DFT results

crystal  system  method  remark  transition level below conduction band (0/-2) [eV]  transition level below conduction band (-1/-2) [eV]
an interstitial O2 molecule in amorphous InGaZnO4 of low density (4.75 g/cm³)  at a site beside a void where it rests at charge 0 as a triplet O2 molecule, with O bonded to no metal, and O bonded to no metal  DFT (r2SCAN)  a learned potential made the glass; not checked against measurements, and a related check on crystals missed; one site in one model; in a larger cell the conduction band may take its electrons; includes a lasting rearrangement of the glass  0.01  -0.20